First-principles data

formula	symmetry	method	bulk modulus K [GPa]
L12 Ni3Pd	Pm-3m	MEAM (force field)	187
Ti<sub>4</sub>NbC<sub>2</sub>N<sub>3</sub>	R3m, rhombohedral	SevenNet-0 (machine-learned potential)	290
BiSb<sub>3</sub>Se<sub>3</sub>Te<sub>3</sub>	Cm, monoclinic	PET-MAD-S 1.6+D3(BJ) (machine-learned potential)	32
Nb<sub>2</sub>O<sub>5</sub>	Pbam, orthorhombic	PBE	22
LiBiO<sub>3</sub>	R-3, rhombohedral	SevenNet-l3i5 (machine-learned potential)	63
CsKTl2O2	P-1	MACE-MPA-0 (machine-learned potential)	18
ordered Hf<sub>0.5</sub>Ti<sub>0.5</sub>GeSi	F222, orthorhombic	PET-OMat-S (machine-learned potential)	122
Ru<sub>2</sub>CuAl	Pmn2<sub>1</sub>, orthorhombic	PET-OMat-S (machine-learned potential)	206